{"compound": "Si52N56H16 model of Si-rich a-SiN:H with 13% hydrogen content", "system": "reaction Si-H + HBr → Si-Br + H2 of one molecule with one Si-H bond, H bound to 1 Si is displaced from Si with 2 H and 2 N ligands, at a single representative 1.49 Å bond", "method": "r2SCAN+rVV10", "remark": "this method missed its lab check on reaction energies; the glass is a bond-switching model", "reaction energy ΔE (from the isolated molecule and bare glass, byproduct released as gas, negative if favorable) [eV]": -0.46}
{"compound": "cyclo[CH2CH2CHCHCH2CHCHCH]* → cyclo[CH2CHCHCH2CHCHCHCH]* + H* on Rh(100)", "method": "rev-vdW-DF2", "remark": "not checked against measurements", "energy of reaction with all species adsorbed separately [eV]": -0.61}